DFT results

Al2CuAgS4 (I-42m) by DFT (LDA) -> conduction-band effective mass 0.21 m_0
C10Br8N2 (P21/c) by r²SCAN+D3(BJ)-ATM (remark: doubtful) -> conduction-band effective mass 2.77 m_0
ZnPb5Se6 (C2/m), +2% [001] uniaxial strain by DFT-PBEsol -> conduction-band effective mass 0.15 m_0
C18H10Cl2O2S2 (P-1), -0.75% [100] uniaxial strain by rVV10 (remark: doubtful) -> conduction-band effective mass 5.49 m_0
YKS2 (R-3m) by TASK -> conduction-band effective mass 0.61 m_0
C2H6N4Se2 (P21/c), pressurized to 3 GPa by BEEF-vdW -> conduction-band effective mass 2.38 m_0
Pb3SrPo4 (Pm-3m) by vdW-DF-C09 -> conduction-band effective mass 0.08 m_0
Zn2OS (I-42d) by DFT-r2SCAN -> conduction-band effective mass 0.18 m_0
strontium orthostannate (P42/ncm) by DFT-PBEsol -> conduction-band effective mass 0.39 m_0
Tl2NbSCl5 (I4mm) by DFT-HSE06 -> conduction-band effective mass 1.59 m_0
MgTiO3 (P4mm) by DFT-r2SCAN (remark: doubtful) -> conduction-band effective mass 1.04 m_0
C10H10O4S2 (P-1) by r²SCAN+D3(BJ) -> conduction-band effective mass 1.65 m_0
AgCdCO3H (P-6m2) by vdW-DF-cx -> conduction-band effective mass 0.36 m_0
neon (P63/mmc) by LDA (VWN) -> conduction-band effective mass 0.76 m_0; vs experiment: Ne (solid, Fm-3m): electron mass 0.5 m_e (from Wannier series of CH3I impurity, impurity exciton spectra)
TaGaBa4O8 (Cmmm) by mBJ -> conduction-band effective mass 1.25 m_0
C8H20Cl4Se2Sn (P21/c) by SG4 -> conduction-band effective mass 1.72 m_0
C5FeO5 (C2/c), pressurized to 3 GPa by DFT (LDA) -> conduction-band effective mass 4.09 m_0
CrRbS2O8 (P-3) by DFT-PBEsol (remark: doubtful) -> conduction-band effective mass 6.37 m_0
tetragonal perovskite strontium stannate, (001)-plane biaxial strain: +1.5% by N12 -> conduction-band effective mass 0.30 m_0
Pb2MgI6 (C2/m) by r²SCAN+rVV10 -> conduction-band effective mass 0.45 m_0
CdZnSr4Ge4O2S12 (P-4) by DFT-r2SCAN -> conduction-band effective mass 0.29 m_0
C4H10Br2CuN10 (P-1), pressurized to 2 GPa by HSE06+D3(BJ) (remark: doubtful) -> conduction-band effective mass 6.12 m_0
Cs3Li3As2 (R-3m) by DFT-r2SCAN -> conduction-band effective mass 0.23 m_0
HgCd2Mg3Se6 (P3m1), pressurized to 8 GPa by TASK -> conduction-band effective mass 0.22 m_0
C10H3Br2Cl2IN2 (P1) by r²SCAN+D3(BJ) (remark: doubtful) -> conduction-band effective mass 5.71 m_0
InAuGeS4 (I-4) by TASK -> conduction-band effective mass 0.26 m_0
BiIr2AsS2 (P21) by PBEsol+U -> conduction-band effective mass 0.57 m_0
RhK3ClF5 (Cm) by DFT-PBEsol (remark: doubtful) -> conduction-band effective mass 3.56 m_0
Ti4MgCaO10 (Amm2), uniaxially strained by +1% along [001], zero transverse strain by DFT-PBEsol (remark: doubtful) -> conduction-band effective mass 1.26 m_0
GeSi4C4Sn (I-4) by TASK -> conduction-band effective mass 0.28 m_0
K2LiAg3V2O8 (P-4), -2% biaxial strain in the (001) plane by DFT-PBEsol -> conduction-band effective mass 0.82 m_0
cadmium zirconate (R-3) by rMS-RPBEl -> conduction-band effective mass 0.53 m_0